Simulation summary

Formula	System	Theory	Remark	Spontaneous polarization P_s (half the switched charge along c) [μC/cm²]
polar orthorhombic (Pca21) Hf0.5Zr0.5O2	(101) film at +3% biaxial strain, one quasi-random Hf16Zr16O64 cell, uniform polarization reversal through the tetragonal structure	DFT-LDA	not checked against measurements; the tetragonal structure is distorted	47.5
w-AlN:Y with Y at 25% of cation sites, filling adjacent (0001) cation layers successively	stress-free, Al36Y12N48 cell, uniform polarization reversal through the layered hexagonal structure	DFT (PBEsol)	-	119.1